First-principles data

Q: What does DFT (r2SCAN) give for Li in an interstitial position (Liᵢ) in ZnO (zinc(II) oxide) (in the energetically most favorable arrangement on its migration route) (remark: a rival form or path lies close; not checked against measurements)?
A: The lowest principal value of the force dipole tensor at defect charge q = +1, Fermi level at the top of the valence band (positive when it dilates the crystal) is 5.2 eV, the P_2 (principal elastic dipole components ordered P_1 ≤ P_2 ≤ P_3, positive = expansive), q = +1, E_F = E_VBM is 6.3 eV and the largest principal elastic dipole component, q = +1, Fermi level referenced to and set at the VBM (positive sign for lattice dilation) is 6.3 eV.